C_i at the asymmetric 70° GB (10 -6 -4 1)/(8 -6 -2 -9), hcp Ru, site ranked 19 of 94 from the most stable by a learned potential, 0.99 solute atoms per nm² / DFT-PBEsol (remark: not checked against measurements) / solute energy relative to that at its most favourable site in bulk Ru (negative values indicate a segregation tendency) -1.17 eV